At the HSE06 on r2SCAN+rVV10 geometries level, a free-standing (100) slab of polar orthorhombic (Pca21) Hf₀.₅Zr₀.₅O₂ with 6 cation layers (polar axis c, Hf and Zr in alternate planes, with 1 × (O replaced by 2 Cl) on each face per 26 Å² cell) (remark: not checked against measurements) shows an E_vac(P+ face) − E_vac(P− face) of -0.59 eV.

According to r2SCAN+rVV10, a free-standing (011) slab of polar orthorhombic (Pca21) ZrO₂ with 8 cation layers (polar axis c, at -1.5% biaxial strain, bare) (remark: not checked against measurements; it may have no barrier to the lower form; only metastable) has an E_vac(P+ face) − E_vac(P− face) of -1.77 eV.

According to PBEsol on r2SCAN+rVV10 geometries, a free-standing (0001) film of 6 cation layers cut from wurtzite (P63mc) GaN (2×2 cell, with 4 × (Cl⁻ added on the positive face and H⁺ added on the negative face) per 35 Å² cell) (remark: not checked against measurements; the relaxation didn't fully converge; unsure, as the film's gap is nearly or fully closed in r2SCAN+rVV10; sensitive to the arrangement of H) has an E_vac(P+ face) − E_vac(P− face) of 4.59 eV.

According to r2SCAN on r2SCAN+rVV10 geometries, a free-standing (101) film of 8 cation layers cut from polar orthorhombic (Pca21) HfO2 (polar axis c, with 4 H2O taken up on each face per 36 Å² cell) (remark: not checked against measurements; it may have no barrier to the lower form; some molecules are loosely bound and turn easily; sensitive to the arrangement of H; only metastable) has an E_vac(P+ face) − E_vac(P− face) of -1.37 eV.